1. BeCr2O4 in Fd-3m, No. 227, temperature: 300: Boltzmann equation in PET-OMat, on a structure that the potential relaxed and DFT didn't (remark: without scattering by spins) average phonon thermal conductivity at room temperature from Boltzmann transport with an ML potential 29.55 W m-1 K-1, MLIP-BTE lattice thermal conductivity κL in the best-conducting direction at room temperature 29.55 W m-1 K-1, lowest principal lattice thermal conductivity (LTC) at room temperature from a phonon BTE calculation with a machine learning potential (MLP) 29.55 W m-1 K-1, ratio of maximum to minimum directional lattice thermal conductivity at room temperature from the Boltzmann transport equation with a machine learning interatomic potential 1.00, MLIP-BTE average κ_lat at room temperature with no isotope scattering 30.57 W m-1 K-1, BTE-calculated a-axis lattice thermal conductivity κL at room temperature using a machine learning potential (MLP) 29.55 W m-1 K-1
2. ordered BeTe0.5Se0.5 in P-4m2, No. 115, temperature: 300: Boltzmann equation in PET-MAD, on a structure that the potential relaxed and DFT didn't average phonon thermal conductivity at room temperature from Boltzmann transport with an ML potential 37.20 W m-1 K-1, MLIP-BTE lattice thermal conductivity κL in the best-conducting direction at room temperature 44.28 W m-1 K-1, lowest principal lattice thermal conductivity (LTC) at room temperature from a phonon BTE calculation with a machine learning potential (MLP) 23.04 W m-1 K-1, ratio of maximum to minimum directional lattice thermal conductivity at room temperature from the Boltzmann transport equation with a machine learning interatomic potential 1.92, MLIP-BTE average κ_lat at room temperature with no isotope scattering 52.85 W m-1 K-1, mean ratio of phonon linewidth to phonon frequency at room temperature from the Boltzmann equation with MLIP force constants 0.31 %
3. Pb8Cu2O9 in P1, No. 1, temperature: 300: Boltzmann equation in PET-MAD, on a structure that the potential relaxed and DFT didn't average phonon thermal conductivity at room temperature from Boltzmann transport with an ML potential 0.56 W m-1 K-1, MLIP-BTE lattice thermal conductivity κL in the best-conducting direction at room temperature 0.85 W m-1 K-1, lowest principal lattice thermal conductivity (LTC) at room temperature from a phonon BTE calculation with a machine learning potential (MLP) 0.30 W m-1 K-1, ratio of maximum to minimum directional lattice thermal conductivity at room temperature from the Boltzmann transport equation with a machine learning interatomic potential 2.80, MLIP-BTE average κ_lat at room temperature with no isotope scattering 0.56 W m-1 K-1, mean ratio of phonon linewidth to phonon frequency at room temperature from the Boltzmann equation with MLIP force constants 7.19 %
4. ZnBeTe2 in R3m, temperature: 300: Boltzmann equation in PET-MAD, on a structure that the potential relaxed and DFT didn't average phonon thermal conductivity at room temperature from Boltzmann transport with an ML potential 23.47 W m-1 K-1, MLIP-BTE lattice thermal conductivity κL in the best-conducting direction at room temperature 24.21 W m-1 K-1, lowest principal lattice thermal conductivity (LTC) at room temperature from a phonon BTE calculation with a machine learning potential (MLP) 21.98 W m-1 K-1, ratio of maximum to minimum directional lattice thermal conductivity at room temperature from the Boltzmann transport equation with a machine learning interatomic potential 1.10, MLIP-BTE average κ_lat at room temperature with no isotope scattering 25.10 W m-1 K-1, mean ratio of phonon linewidth to phonon frequency at room temperature from the Boltzmann equation with MLIP force constants 0.70 %
5. Cu3O4 in P21/c, temperature: 300: Boltzmann equation in PET-MAD, on a structure that the potential relaxed and DFT didn't average phonon thermal conductivity at room temperature from Boltzmann transport with an ML potential 32.09 W m-1 K-1, MLIP-BTE lattice thermal conductivity κL in the best-conducting direction at room temperature 40.39 W m-1 K-1, lowest principal lattice thermal conductivity (LTC) at room temperature from a phonon BTE calculation with a machine learning potential (MLP) 18.17 W m-1 K-1, ratio of maximum to minimum directional lattice thermal conductivity at room temperature from the Boltzmann transport equation with a machine learning interatomic potential 2.22, MLIP-BTE average κ_lat at room temperature with no isotope scattering 33.31 W m-1 K-1, mean ratio of phonon linewidth to phonon frequency at room temperature from the Boltzmann equation with MLIP force constants 0.54 %
6. RbIrO2 in P6_3/mmc, No. 194, temperature: 300: Boltzmann equation in PET-MAD, on a structure that the potential relaxed and DFT didn't average phonon thermal conductivity at room temperature from Boltzmann transport with an ML potential 44.62 W m-1 K-1, MLIP-BTE lattice thermal conductivity κL in the best-conducting direction at room temperature 62.63 W m-1 K-1, lowest principal lattice thermal conductivity (LTC) at room temperature from a phonon BTE calculation with a machine learning potential (MLP) 8.60 W m-1 K-1, ratio of maximum to minimum directional lattice thermal conductivity at room temperature from the Boltzmann transport equation with a machine learning interatomic potential 7.28, MLIP-BTE average κ_lat at room temperature with no isotope scattering 47.49 W m-1 K-1, mean ratio of phonon linewidth to phonon frequency at room temperature from the Boltzmann equation with MLIP force constants 0.44 %
7. Al2SnSi2O8 in C2/c, No. 15, temperature: 300: Boltzmann equation in PET-MAD, on a structure that the potential relaxed and DFT didn't average phonon thermal conductivity at room temperature from Boltzmann transport with an ML potential 2.28 W m-1 K-1, MLIP-BTE lattice thermal conductivity κL in the best-conducting direction at room temperature 2.60 W m-1 K-1, lowest principal lattice thermal conductivity (LTC) at room temperature from a phonon BTE calculation with a machine learning potential (MLP) 2.04 W m-1 K-1, ratio of maximum to minimum directional lattice thermal conductivity at room temperature from the Boltzmann transport equation with a machine learning interatomic potential 1.27, MLIP-BTE average κ_lat at room temperature with no isotope scattering 2.28 W m-1 K-1, mean ratio of phonon linewidth to phonon frequency at room temperature from the Boltzmann equation with MLIP force constants 2.26 %
8. BeAl2SiN4 in Pmn2_1, No. 31, temperature: 300: Boltzmann equation in PET-MAD, on a structure that the potential relaxed and DFT didn't average phonon thermal conductivity at room temperature from Boltzmann transport with an ML potential 82.30 W m-1 K-1, MLIP-BTE lattice thermal conductivity κL in the best-conducting direction at room temperature 90.62 W m-1 K-1, lowest principal lattice thermal conductivity (LTC) at room temperature from a phonon BTE calculation with a machine learning potential (MLP) 67.36 W m-1 K-1, ratio of maximum to minimum directional lattice thermal conductivity at room temperature from the Boltzmann transport equation with a machine learning interatomic potential 1.35, MLIP-BTE average κ_lat at room temperature with no isotope scattering 82.89 W m-1 K-1, mean ratio of phonon linewidth to phonon frequency at room temperature from the Boltzmann equation with MLIP force constants 0.29 %
9. Mg2ZnSb2 in I41/acd, temperature: 300: Boltzmann equation in PET-MAD, on a structure that the potential relaxed and DFT didn't average phonon thermal conductivity at room temperature from Boltzmann transport with an ML potential 0.94 W m-1 K-1, MLIP-BTE lattice thermal conductivity κL in the best-conducting direction at room temperature 1.02 W m-1 K-1, lowest principal lattice thermal conductivity (LTC) at room temperature from a phonon BTE calculation with a machine learning potential (MLP) 0.79 W m-1 K-1, ratio of maximum to minimum directional lattice thermal conductivity at room temperature from the Boltzmann transport equation with a machine learning interatomic potential 1.28, MLIP-BTE average κ_lat at room temperature with no isotope scattering 0.95 W m-1 K-1, mean ratio of phonon linewidth to phonon frequency at room temperature from the Boltzmann equation with MLIP force constants 4.10 %
10. BiFeGe2O7 in P2_1/c, No. 14, temperature: 300: Boltzmann equation in PET-OMat, on a structure that the potential relaxed and DFT didn't average phonon thermal conductivity at room temperature from Boltzmann transport with an ML potential 2.08 W m-1 K-1, MLIP-BTE lattice thermal conductivity κL in the best-conducting direction at room temperature 2.69 W m-1 K-1, lowest principal lattice thermal conductivity (LTC) at room temperature from a phonon BTE calculation with a machine learning potential (MLP) 1.28 W m-1 K-1, ratio of maximum to minimum directional lattice thermal conductivity at room temperature from the Boltzmann transport equation with a machine learning interatomic potential 2.11, MLIP-BTE average κ_lat at room temperature with no isotope scattering 2.09 W m-1 K-1, mean ratio of phonon linewidth to phonon frequency at room temperature from the Boltzmann equation with MLIP force constants 2.58 %
11. CuAlTe2 in I-42d, No. 122, temperature: 300: Boltzmann equation in PET-MAD, on a structure that the potential relaxed and DFT didn't average phonon thermal conductivity at room temperature from Boltzmann transport with an ML potential 10.58 W m-1 K-1, MLIP-BTE lattice thermal conductivity κL in the best-conducting direction at room temperature 10.74 W m-1 K-1, lowest principal lattice thermal conductivity (LTC) at room temperature from a phonon BTE calculation with a machine learning potential (MLP) 10.27 W m-1 K-1, ratio of maximum to minimum directional lattice thermal conductivity at room temperature from the Boltzmann transport equation with a machine learning interatomic potential 1.05, MLIP-BTE average κ_lat at room temperature with no isotope scattering 10.82 W m-1 K-1, mean ratio of phonon linewidth to phonon frequency at room temperature from the Boltzmann equation with MLIP force constants 1.01 %; vs measured: thermal conductivity 0.032 W/(cm K) (chalcopyrite)
12. K2Mg4SiAs2 in I4/mmm, No. 139, temperature: 300: Boltzmann equation in PET-MAD, on a structure that the potential relaxed and DFT didn't average phonon thermal conductivity at room temperature from Boltzmann transport with an ML potential 4.57 W m-1 K-1, MLIP-BTE lattice thermal conductivity κL in the best-conducting direction at room temperature 6.04 W m-1 K-1, lowest principal lattice thermal conductivity (LTC) at room temperature from a phonon BTE calculation with a machine learning potential (MLP) 1.63 W m-1 K-1, ratio of maximum to minimum directional lattice thermal conductivity at room temperature from the Boltzmann transport equation with a machine learning interatomic potential 3.70, MLIP-BTE average κ_lat at room temperature with no isotope scattering 4.66 W m-1 K-1, mean ratio of phonon linewidth to phonon frequency at room temperature from the Boltzmann equation with MLIP force constants 1.39 %
13. ZrWRe2N6 in Ama2, No. 40, temperature: 300: Boltzmann equation in PET-MAD, on a structure that the potential relaxed and DFT didn't average phonon thermal conductivity at room temperature from Boltzmann transport with an ML potential 35.54 W m-1 K-1, MLIP-BTE lattice thermal conductivity κL in the best-conducting direction at room temperature 46.00 W m-1 K-1, lowest principal lattice thermal conductivity (LTC) at room temperature from a phonon BTE calculation with a machine learning potential (MLP) 17.28 W m-1 K-1, ratio of maximum to minimum directional lattice thermal conductivity at room temperature from the Boltzmann transport equation with a machine learning interatomic potential 2.66, MLIP-BTE average κ_lat at room temperature with no isotope scattering 37.49 W m-1 K-1, mean ratio of phonon linewidth to phonon frequency at room temperature from the Boltzmann equation with MLIP force constants 0.31 %
14. MgRuSe4 in P2_1/c, No. 14, temperature: 300: Boltzmann equation in PET-MAD, on a structure that the potential relaxed and DFT didn't average phonon thermal conductivity at room temperature from Boltzmann transport with an ML potential 7.08 W m-1 K-1, MLIP-BTE lattice thermal conductivity κL in the best-conducting direction at room temperature 7.49 W m-1 K-1, lowest principal lattice thermal conductivity (LTC) at room temperature from a phonon BTE calculation with a machine learning potential (MLP) 6.30 W m-1 K-1, ratio of maximum to minimum directional lattice thermal conductivity at room temperature from the Boltzmann transport equation with a machine learning interatomic potential 1.19, MLIP-BTE average κ_lat at room temperature with no isotope scattering 7.43 W m-1 K-1, mean ratio of phonon linewidth to phonon frequency at room temperature from the Boltzmann equation with MLIP force constants 0.82 %
15. Ag2MgSiTe4 in I-42m, No. 121, temperature: 300: Boltzmann equation in PET-MAD, on a structure that the potential relaxed and DFT didn't average phonon thermal conductivity at room temperature from Boltzmann transport with an ML potential 1.81 W m-1 K-1, MLIP-BTE lattice thermal conductivity κL in the best-conducting direction at room temperature 1.93 W m-1 K-1, lowest principal lattice thermal conductivity (LTC) at room temperature from a phonon BTE calculation with a machine learning potential (MLP) 1.57 W m-1 K-1, ratio of maximum to minimum directional lattice thermal conductivity at room temperature from the Boltzmann transport equation with a machine learning interatomic potential 1.22, MLIP-BTE average κ_lat at room temperature with no isotope scattering 1.84 W m-1 K-1, mean ratio of phonon linewidth to phonon frequency at room temperature from the Boltzmann equation with MLIP force constants 2.41 %
16. CeHf7O16 in P1, No. 1, temperature: 300: Boltzmann equation in PET-OMat, on a structure that the potential relaxed and DFT didn't average phonon thermal conductivity at room temperature from Boltzmann transport with an ML potential 4.34 W m-1 K-1, MLIP-BTE lattice thermal conductivity κL in the best-conducting direction at room temperature 4.73 W m-1 K-1, lowest principal lattice thermal conductivity (LTC) at room temperature from a phonon BTE calculation with a machine learning potential (MLP) 4.10 W m-1 K-1, ratio of maximum to minimum directional lattice thermal conductivity at room temperature from the Boltzmann transport equation with a machine learning interatomic potential 1.15, MLIP-BTE average κ_lat at room temperature with no isotope scattering 4.35 W m-1 K-1, mean ratio of phonon linewidth to phonon frequency at room temperature from the Boltzmann equation with MLIP force constants 2.47 %